We ran rev-vdW-DF2 on HNMe2 on bare ZrN(100) (coverage 0.73 per nm², intact) and found that its shortest N-Zr bond length between adsorbate and surface is 2.49 angstrom.